{"formula": "a single Ag adatom at an A step (with a square microfacet) of Al(111)", "xc": "r2SCAN+rVV10", "energy at the step's foot relative to the terrace [eV]": -0.779}
{"formula": "three-coordinate As bonded to three C atoms in place of a dangling-bond Si near the boundary between SiO₂ and the ±(0001) faces of 4H-SiC", "case": "0.8 Å from the SiO₂/4H-SiC(0001) Si-face interface (interface 1), on the 4H-SiC side", "xc": "HSE06 hybrid DFT", "remark": "one site in one model; not checked against measurements", "passivation reaction energy (negative if exothermic) exchanging atoms with grey As and Si (Fermi level at mid-gap of 4H-SiC) [eV]": 0.33}